DFT results

| compound | symmetry | system | theory | remark | result |
|---|---|---|---|---|---|
| (100) surface of Si₀.₅Ge₀.₅ with each dimer capped by OH at silicon and H at germanium, the groups alternating sides along the row | - | surface Ge atom (bonded to H, 2 Si and Ge; 1.6 Å below the surface's top heavy atom; one of 2 alike) | r2SCAN on r2SCAN+rVV10 geometries | one random arrangement of the alloy | initial-state Bader charge of Ge (no core hole) 0.09 e; net Bader charge of the core-ionized germanium atom, core-hole charge included -0.39 e |
| diamond-cubic germanium | Fd3̄m, no. 227 | Os_Ge defect, using measured cell parameters, net charge 0 | r2SCAN meta-GGA | - | mean Bader charge per atom for 4 Ge atoms lying 2.4 Å from the defect center 0.12 e; mean Bader charge per atom for 12 Ge atoms lying 4.0 Å from the defect center -0.01 e |
| Ge interstitial in hydrogenated amorphous silicon nitride (a-SiN:H, 20 at.% H) | - | q = +4, ensemble mean over amorphous models, lowest-energy site in each | r2SCAN meta-GGA | the glass is a bond-switching model; the guest binds to a flaw of the glass in some cells | Bader charge of Ge 1.60 e; M_tot 0 Bohr magnetons |
| rutile germania | - | Ti_Ge defect, charge 0, atom: Ge with 6 O at 1.87 to 1.91 Å, 2.9 Å from the defect | r2SCAN meta-GGA | - | ground-state partial charge on germanium from Bader analysis 2.59 e; Bader charge difference Δq of Ge (defective minus pristine crystal) 0.01 e |